Q: What does PBEsol give for TiPd$_{4}$ (I4/m, No. 87) (using the CrPd$_{4}$ cell parameters)?
A: The density of states within about 0.2 eV of the Fermi energy is 0.996 states/eV per atom.

Q: What does r2SCAN give for Co2IrSi3 (P4/mmm)?
A: The lowest zone-center optical phonon frequency (negative if imaginary) is 81.55 cm^-1.

Q: What does PBEsol give for Ru$_{2}$CuAl$_{3}$ (P3m1, No. 156) (remark: doubtful)?
A: The bulk resistivity × MFP, c direction is 84.88 10⁻¹⁶ Ω m².

Task: estimate the HISS result for Ru3RhAl4 (Cmmm).
Answer: computed electronic band gap 0.00 eV

Q: What does PBEsol give for Ca3Zn (P-6m2)?
A: The C33 is 45.66 GPa, the C44 is 9.46 GPa, the isotropically averaged Drude plasma energy is 3.107 eV, the ħω_p,ab is 2.710 eV, the free-carrier plasma energy in the c direction is 3.778 eV and the directionally averaged resistivity–mean free path product is 20.38 10⁻¹⁶ Ω m².

Task: estimate the PBEsol result for ordered Sc$_{0.875}$Ga$_{0.125}$N (P4/mmm, No. 123).
Answer: C44 163.4 GPa, Poisson's ratio (Voigt–Reuss–Hill average) 0.202, longitudinal sound speed in the polycrystalline material 9.482 km/s, polycrystalline transverse sound velocity 5.797 km/s and Debye temperature (elastic) 857.8 K

Task: estimate the PBEsol result for Lu$_{2}$TaNbSe$_{8}$ (C2, No. 5).
Answer: enthalpy of formation -1.04 eV/atom

Task: estimate the r2SCAN+D3(BJ) result for CdAt$_{2}$ (R$\bar{3}$m, No. 166).
Answer: volume per atom 39.1 Å^3/atom

Task: estimate the PBEsol result for lithium hexafluorotitanate (Fm$\bar{3}$m, No. 225) (remark: doubtful).
Answer: electron band mass 6.03 m₀

Q: What does LDA give for Ti$_{2}$TaAl$_{3}$ (Cmmm, No. 65)?
A: The volume per atom is 15.5 Å^3/atom.

Q: What does LDA+SOC give for Sr$_{2}$PtH$_{4}$ (I4/mmm, No. 139) ((001) biaxial strain, ε = +1%)?
A: The lowest zone-center optical phonon frequency (negative if imaginary) is 88.06 cm^-1.

Task: estimate the PET-MAD-S 1.6+D3(BJ) (machine-learned potential) result for ordered Cd$_{0.625}$Hg$_{0.375}$S (P3m1, No. 156) (-3% equibiaxial strain in (0001), other strain components zero) (remark: without LO-TO splitting).
Answer: highest phonon wavenumber at q = 0 (without LO–TO splitting) 329 cm^-1

Q: What does HSE06 give for LuZr$_{3}$ (Pmm2, No. 25) (remark: doubtful: the average over energy may be far from the value at the Fermi level itself, and can even change the other way)?
A: The density of states within about 0.2 eV of the Fermi energy is 0.614 states/eV per atom and the Fermi velocity averaged over the Fermi surface is 3.762 10⁵ m/s.

Task: estimate the PBEsol result for ZrCuSn (P-6m2) (on the lattice of ZrCuGa).
Answer: bulk resistivity × MFP, c direction 24.44 10⁻¹⁶ Ω m²

Task: estimate the HSE06 result for Zn$_{2}$PCl$_{2}$ (C2/m, No. 12) (using the Hg$_{2}$PCl$_{2}$ cell parameters).
Answer: computed E$_{g}$ (direct) 3.207 eV

Task: estimate the r2SCAN+rVV10 result for NbMo$_{2}$Se$_{2}$Te$_{4}$ (P3m1, No. 156) (1.5 GPa).
Answer: lattice parameter a 3.491 angstrom, c lattice constant 20.65 angstrom, ρ 7.262 g/cm3, mean nearest-neighbor separation 2.672 angstrom, shortest Mo–neighbor distance in the first coordination shell 2.703 angstrom and distance from Mo to its farthest first-shell neighbor 2.711 angstrom

Task: estimate the PBEsol result for Zr$_{6}$InGa$_{2}$N$_{3}$ (C2/m, No. 12).
Answer: lowest zone-center optical phonon frequency (negative if imaginary) 87.61 cm^-1

Q: What does r2SCAN+rVV10 give for ZrNiSb (P6$_{3}$mc, No. 186)?
A: The enthalpy of formation is -0.68 eV/atom.

Q: What does BEEF-vdW give for Al6MoWCo4 (I4/mmm) (remark: doubtful)?
A: The enthalpy of formation is -0.39 eV/atom.

Task: estimate the LDA result for HgCd$_{3}$S$_{2}$Te$_{2}$ (P3m1, No. 156).
Answer: enthalpy of formation -0.40 eV/atom

Task: estimate the PBEsol result for Ru$_{3}$Pd$_{3}$Ge$_{2}$Si (P$\bar{6}$, No. 174).
Answer: C33 239.7 GPa, C44 78.85 GPa, Poisson's ratio (Voigt–Reuss–Hill average) 0.392, longitudinal sound speed in the polycrystalline material 5.133 km/s, polycrystalline transverse sound velocity 2.164 km/s and Debye temperature (elastic) 299.9 K

Q: What does PBEsol give for Mg2Hg4Se5S (Cm) (+0.75% biaxial strain in the (100) plane)?
A: The volume per atom is 27.4 Å^3/atom.

Q: What does r2SCAN give for Pd$_{2}$CuSn (I4/mmm, No. 139) ((010) biaxial strain, ε = -3%)?
A: The lattice parameter a is 4.119 angstrom, the c lattice constant is 7.182 angstrom, the ρ is 10.80 g/cm3, the mean nearest-neighbor separation is 2.732 angstrom, the shortest Pd–neighbor distance in the first coordination shell is 2.732 angstrom and the distance from Pd to its farthest first-shell neighbor is 3.029 angstrom.
In experiments on unstrained Pd2CuSn (cabriite, Pmmm), the density is 11.1 g/cm³ (directly measured, natural mineral).

Task: estimate the PBEsol result for Ag$_{2}$HgGeSe$_{4}$ (I$\bar{4}$, No. 82) (remark: without LO-TO splitting).
Answer: highest phonon wavenumber at q = 0 (without LO–TO splitting) 246 cm^-1